Calculations on the reaction MoO2Br* + H2 → MoHOBr(OH)* on TiN(111), with a full layer of O in the places of the next N, and H on one O in three, carrying the product of O-H* + MoO2Br2 → O-MoO2Br* + HBr (0.93 nm² cell, gas at 10 Pa) with transition-state theory on r2SCAN+rVV10 (remark: not checked against measurements; a higher saddle may lie on the way; other bonds change too; the reference surface relaxed to a lower form) yield a Arrhenius activation energy of the reaction from the adsorbed state (250 °C) of 1.30 eV, a log10 of the prefactor of the reaction from the adsorbed state in s⁻¹ (250 °C) of 9.4, a log10 of the rate constant of the reaction from the adsorbed state in s⁻¹ (250 °C) of -3.1, a log10 of the reverse rate constant in s⁻¹ (250 °C) of 2.9 and a log10 of the forward rate per site in s⁻¹, ignoring the reverse reaction (250 °C) of -10.1.
Calculations on the reaction O-H* + HfCl4 → O-HfCl3* + HCl at a full inhibitor layer of pinacolborane (bound by HBpin + H* → BC6H12O2* + H2; 3.3 per nm²), less one molecule per cell, on amorphous HfO2 with 6.7 OH per nm² (1.19 nm² cell, gas at 10 Pa) with transition-state theory on optB88-vdW//r2SCAN+rVV10 (remark: not checked against measurements; from a constrained structure, not a true saddle; one patch of a glass that a learned potential made; the rate leaves out the wait in a deeper state, so may be far too fast; the top may be a constrained point on the way into the layer; with estimated vibrations) yield a Arrhenius activation energy of the reaction from the adsorbed state (250 °C) of 0.14 eV, a log10 of the rate constant of the reaction from the adsorbed state in s⁻¹ (250 °C) of 11.1, a log10 of the reverse rate constant in s⁻¹ (250 °C) of 8.6 and a log10 of the reaction probability per collision (250 °C) of 0.0.
With transition-state theory on rev-vdW-DF2//r2SCAN+rVV10, we obtain for the reaction Ru(tmm)(CO)3 → Ru(CO)3* + tmm* (Ru(tmm)(CO)3 = tricarbonyl(trimethylenemethane)ruthenium) at a full inhibitor layer of (dimethylamino)trimethylsilane (bound by SiMe3(NMe2) → SiC5H14N* + ½ H2; 1.9 per nm²), less one molecule per cell, on clean (110) surface of copper (1.08 nm² periodic slab, gas held at 10 Pa) (remark: not checked against measurements; from a constrained structure, not a true saddle; with estimated vibrations) a Arrhenius activation energy of the reaction from the adsorbed state (250 °C) of 0.85 eV, a log10 of the rate constant of the reaction from the adsorbed state in s⁻¹ (250 °C) of 4.9, a log10 of the reverse rate constant in s⁻¹ (250 °C) of 2.2 and a log10 of the forward rate per site in s⁻¹, ignoring the reverse reaction (250 °C) of 4.1.
With transition-state theory on rev-vdW-DF2//r2SCAN+rVV10, we obtain for the reaction O-H* + Al(iBu)3 → O-Al(iBu)2* + isobutane (Al(iBu)3 = triisobutylaluminium) at a full inhibitor layer of (dimethylamino)trimethylsilane (bound by SiMe3(NMe2) + H* → SiC3H9* + C2H7N; 2.8 per nm²), less one molecule per cell, on amorphous SiO2 with 4.1 OH per 100 Å² of surface (1.45 nm² periodic slab, gas held at 10 Pa) (remark: not checked against measurements; one patch of a glass that a learned potential made; the slab has a lower form; with estimated vibrations) a Arrhenius activation energy of the reaction from the adsorbed state (250 °C) of 0.68 eV, a log10 of the rate constant of the reaction from the adsorbed state in s⁻¹ (250 °C) of 6.5, a log10 of the reverse rate constant in s⁻¹ (250 °C) of -9.7 and a log10 of the reaction probability per collision (250 °C) of -6.2.
Calculations on the reaction Hf(NMe2)4 → C8H23HfN4* + H* (by C-H scission; Hf(NMe2)4 = tetrakis(dimethylamido)hafnium) at a full inhibitor layer of benzoic acid (bound by PhCOOH → C7H5O2* + ½ H2; 2.0 per nm²), less one molecule per cell, on clean (110) surface of tungsten (1.48 nm² periodic slab, gas held at 10 Pa) with transition-state theory on rev-vdW-DF2//r2SCAN+rVV10 (remark: not checked against measurements; with estimated vibrations) yield a Arrhenius activation energy of the reaction from the adsorbed state (250 °C) of 0.27 eV, a log10 of the rate constant of the reaction from the adsorbed state in s⁻¹ (250 °C) of 10.5, a log10 of the reverse rate constant in s⁻¹ (250 °C) of 8.5 and a log10 of the reaction probability per collision (250 °C) of 0.0.
Calculations on the reaction CoCp2 → C10H9Co* + H* (by C-H scission; CoCp2 = bis(cyclopentadienyl)cobalt) at a full inhibitor layer of acetylacetone (enol) (bound by Hacac → C5H7O2* + ½ H2; 2.5 per nm²), less one molecule per cell, on clean (0001) surface of ruthenium (1.57 nm² periodic slab, gas held at 10 Pa) with transition-state theory on r2SCAN+rVV10 (remark: not checked against measurements; with estimated vibrations) yield a Arrhenius activation energy of the reaction from the adsorbed state (250 °C) of 0.00 eV, a log10 of the prefactor of the reaction from the adsorbed state in s⁻¹ (250 °C) of 11.7, a log10 of the rate constant of the reaction from the adsorbed state in s⁻¹ (250 °C) of 11.7, a log10 of the reverse rate constant in s⁻¹ (250 °C) of 9.9 and a log10 of the reaction probability per collision (250 °C) of 0.0.